First-principles data

| crystal | symmetry | functional | result |
|---|---|---|---|
| Cu4Zr2Se3S3 | Cm | DFT (PBEsol) | shear modulus (Hill average) 22.86 GPa; Young's modulus (Hill average) 60.27 GPa; highest zone-centre vibration of the computed cell 361.9 cm⁻¹; energy of mixing from Cu2ZrS3 and Cu2ZrSe3 in the C2/m structure 9.483 meV/atom; Poisson's ratio (Hill average) 0.318; longitudinal speed of sound in a polycrystal 3.943 km/s |
| Ge2P3N | P21 | PET-OMAD-S (machine-learned potential) | shear modulus (Hill average) 40.18 GPa; Young's modulus (Hill average) 100.2 GPa; highest zone-centre vibration of the computed cell 786.1 cm⁻¹; Poisson's ratio (Hill average) 0.247; longitudinal speed of sound in a polycrystal 5.261 km/s; transverse speed of sound in a polycrystal 3.048 km/s |
| ScZr2N3 | P-3m1 | PET-MAD-S 1.6 (machine-learned potential) | shear modulus (Hill average) 148.6 GPa; Young's modulus (Hill average) 360.6 GPa; elastic constant C11 398.1 GPa; elastic constant C12 107.1 GPa; elastic constant C13 125.0 GPa; elastic constant C33 379.4 GPa |
| Zr2Sn3S4Se6 | P3m1 | PET-OMat-S+D3(BJ) (machine-learned potential) | shear modulus (Hill average) 20.98 GPa; Young's modulus (Hill average) 52.70 GPa; elastic constant C11 112.0 GPa; elastic constant C12 28.96 GPa; elastic constant C13 15.95 GPa; elastic constant C33 34.33 GPa |
| HfTa2C2 | Immm | PET-OMAD-S (machine-learned potential) | shear modulus (Hill average) 142.0 GPa; Young's modulus (Hill average) 349.9 GPa; Poisson's ratio (Hill average) 0.233; longitudinal speed of sound in a polycrystal 5.400 km/s; transverse speed of sound in a polycrystal 3.188 km/s; elastic Debye temperature 442.5 K |
| AgInGeS4 | I-4 | DFT (r2SCAN) | shear modulus (Hill average) 13.97 GPa; Young's modulus (Hill average) 36.91 GPa; elastic constant C11 48.19 GPa; elastic constant C12 20.29 GPa; elastic constant C13 31.96 GPa; elastic constant C33 47.22 GPa |
| TiTa2V3N6 | P3m1 | PET-OMat-S (machine-learned potential) | shear modulus (Hill average) 224.4 GPa; Young's modulus (Hill average) 545.6 GPa; elastic constant C11 618.4 GPa; elastic constant C12 151.6 GPa; elastic constant C13 145.8 GPa; elastic constant C33 769.7 GPa |
| Hg4As5P3 | P1 | PET-OMat-S (machine-learned potential) | shear modulus (Hill average) 19.94 GPa; Young's modulus (Hill average) 51.82 GPa; highest zone-centre vibration of the computed cell 344.8 cm⁻¹; energy of mixing from HgP2 and HgAs2 in the Pna21 structure 25.98 meV/atom; Poisson's ratio (Hill average) 0.300; longitudinal speed of sound in a polycrystal 3.288 km/s |